Calculated properties

We ran r2SCAN+rVV10 on the band of the C-H stretch of CH bonded to two C and Hf (5 modes per cell) at the reacting site after the step HfCp(NMe2)3 → Hf(C5H5)(NMe2)2* + NMe2* on pristine Si(100) in the p(2×2) asymmetric-dimer structure (1.2 nm² per periodic cell) (remark: the product may have lower forms) and found that its mean internuclear distance r of the bonds taking part in the stretch is 1.083 Å and its bond-parallel Cartesian force constant k$_∥$ between the two bonded atoms is 33.2 eV/Å². We ran DD-PBE0 on HSE06 geometries on a pair made of B-site Mg and a N vacancy (MgB–VN) in c-BN (charge +1, spin 1/2, about C3v symmetry, nucleus: B with 4 N at 1.55 to 1.57 Å, 2.56 Å from the atom with the most spin, mean of 3 alike) (remark: the sign means little, as η is near 1) and found that its e²qQ/h for ¹¹B is -0.41 MHz.